First-principles data

* gas-phase reaction ZnMe(OMe) → Zn(OMe) + Me: a collision-limit estimate on ωB97M-V//PBE0-D3(BJ) (remark: not checked against measurements) maximum possible log10 k∞ at 200 °C, k∞ in s⁻¹ -17.4, maximum possible log10 k∞ at 300 °C, k∞ in s⁻¹ -11.2, maximum possible log10 k∞ at 400 °C, k∞ in s⁻¹ -6.9